* TS for inward diffusion of O at Rh(111), the least strongly bound of 14.2 O/nm² adsorbed atoms (8 per cell), the others staying on the surface, on the path between its preferred site in the top 2.15 Å and its preferred site 2.15 to 4.3 Å below the surface: rev-vdW-DF2 Δr_max of the host atoms (due to all O in the cell) 1.03 Å, host-lattice strain energy per cell due to all O atoms 4.40 eV
* monoclinic ZrO2 [P21/c], Ga on Zr's site next to a vacancy of O, charge -3, on the O site with 3 Zr at 2.05 to 2.16 Å: r²SCAN (remark: such values missed their lab check, which had only other elements) defect-induced change in the 3d binding energy of one zirconium atom 2.7 Å from the center of the defect (initial-state model, relative to the perfect crystal) -0.86 eV, defect-induced change in the 3d binding energy of one zirconium atom 2.9 Å from the center of the defect (initial-state model, relative to the perfect crystal) -1.00 eV, defect-induced change in the 3d binding energy of one zirconium atom 3.7 Å from the center of the defect (initial-state model, relative to the perfect crystal) -0.80 eV
* α-Al2O3 [R-3c, rhombohedral], Cu_i defect, overall spin moment 2 μB when the defect charge is +3, 1 μB when it is +2: r²SCAN (remark: this method missed its lab check) ε(+3/+2) − E_v 0.48 eV, E_c − ε(+3/+2) 6.67 eV
* the transition state of the gas-phase ligand exchange WBr5 + TiCl4 → WBr4Cl + TiBrCl3, doublet path, step 2 of 2: ωB97X-D3(BJ) magnitude of the imaginary wavenumber 28 cm-1, bromine–titanium interatomic distance for the additional bond joining the reactants 2.64 Å, Br-Ti Mayer bond order (extra bond between the reactants) 0.59, Hirshfeld group charge Q of the atoms originating from the first reactant 0.08 e, spin density summed over the first reactant's atoms 1.00
* K_Ru in a-Ru50Zr50, mean value over the sites sampled: r²SCAN (remark: a learned potential made the glass) atoms-in-molecules (AIM) charge on K 0.47 e, Bader atomic volume of K 15.1 Å^3, magnetic moment of K 0 Bohr magnetons, NN distance around K 2.80 Å
* aminated monoclinic HfO2(001), with 3.8 bridging NH2 and 3.8 bridging OH per nm², C atom (in C6H18HfN3; bonded to 3 H and N; one of 6 alike) of the adsorbed product of the step N-H* + Hf(NMe2)4 → N-Hf(NMe2)3* + HNMe2, coverage 0.95 per nm²: r2SCAN ΔSCF on r2SCAN+rVV10 geometries (remark: not checked against measurements; the surface is metastable, as it has a lower form; the product may have lower forms) carbon 1s core-electron binding-energy shift relative to C bonded to 3 H and N in gaseous Hf(NMe2)4, averaged over 8 such atoms -1.16 eV, initial-state part of the C 1s shift relative to C bonded to 3 H and N in gaseous Hf(NMe2)4, a mean over 8 such atoms -0.01 eV, ΔBE_final(C 1s) vs. gas-phase TDMAHf, C with 3 H and N neighbours, mean over 8 such atoms -1.15 eV
* interstitial hydrogen in amorphous indium magnesium zinc oxide (In:Mg:Zn = 3:1:2): HISS (remark: a learned potential made the glass; not checked against measurements; leaves out levels buried in the valence band; some of its traps are shallow in r2SCAN, and may ionise in a larger cell) site-to-site scatter (1σ) of the occupied KS defect level, charge state -1, hydroxyl and two trapped electrons 0.44 eV
* the reaction SiBr2Cl* → SiBrCl* + Br* on Si/Ti-terminated C54-TiSi2(131) (axes a < b < c): harmonic transition-state theory on RPBE//rev-vdW-DF2 (remark: the saddle is mainly another motion than the bond's breaking; further bonds break past the saddle) log10 k_fwd (s⁻¹) at 200 °C 7.7, log10 k_fwd (s⁻¹) at 300 °C 8.5, log10 k_fwd (s⁻¹) at 400 °C 9.0, common logarithm of the rate constant of the back reaction in s⁻¹ per site, at 300 °C and unit coverages -1.5
* gas-phase proton-transfer reaction Pt(CH3O)Cl(CO)2 + CH3OH → Pt(CH3O)2(CO)2 + HCl: ωB97M-V//ωB97X-D3(BJ) (remark: this method missed its lab check on activation energies; a lower saddle may exist) enthalpy of the singlet transition state for step 1 of 2 relative to the separated reactants at 298 K 51.1 kJ/mol
* the aqueous cleavage of the Sn-O bond of Sn(OH)3-OSn(OH)3 (a cluster model of SnO2) by H3PO4, 2 further explicit waters, etchant at 1 mol/L, a path on which the metal first binds the new group: B3LYP-D4/C-PCM (remark: this method missed its lab check; rough, as its top isn't a saddle; the metal has fewer neighbors than in many solids, so may react far more easily than its film; the metal may hold too few waters; ωB97M-V's barriers on metals are below measured ones; forms with a further bridge, which can be much lower, were left out) Gibbs free energy at 25 °C of the upper point relative to the lower point (points taken from the ωB97M-V barrier) 45.9 kJ/mol
* Si(100)-(2×1), with one H on each dimer atom, band of the skeletal bend at N bonded to two C and Hf (mixed with the skeletal bend at Hf bonded to three N and Si; the 2nd highest in wavenumber of 3 such; one mode per cell) at the reacting site after the step Si-H* + Hf(NEt2)4 → Si-Hf(NEt2)3* + HNEt2, 1.2 nm² cell: r2SCAN+rVV10 (remark: not checked against measurements; the product may have lower forms) out-of-plane IR intensity per cell 3.3 km/mol
* otherwise hydrogen-covered germanium (001)-(2×1) surface, reaction PCl3(g) → PCl2* + Cl* (dissociative adsorption) at the two atoms of one dimer (bare Ge and bare Ge), 2.56 nm² simulation cell: r2SCAN+rVV10 (remark: not checked against measurements) adsorption energy before reaction (negative if bound) -0.91 eV, reaction energy ΔE, separated reactants → product -2.36 eV